First-principles data

Q: What does r2SCAN+U+rVV10 give for monoclinic Tl2MnCl5 (space group Cm)?
A: The Curie temperature is 51 K, the mean-field ordering temperature is 66 K, the Curie-Weiss temperature θCW is 66 K, the magnon bandwidth is 17 meV, the spin wave stiffness D is 63 meV Å² and the A_exch is 0.44 pJ/m.

Q: What does DFT-r2SCAN give for orthorhombic Au2SnSb (space group Pmmm)?
A: The average QTAIM charge of Au is -0.67 e, the average QTAIM charge of Sn is 0.78 e and the average QTAIM charge of Sb is 0.55 e.